First-principles data

* a C vacancy near the interface of SiO2 on 4H-SiC(11-20), 0.8 Å into the 4H-SiC from interface 2, at a site bonded to 1 O + 3 Si: TASK (remark: one site in one model; one charge is only metastable; the defect moves or rebonds away from this site; includes a wider rearrangement of the stack; the same calculation in HSE06 missed its lab check) E_t − E_v (0/-2), 4H-SiC 3.52 eV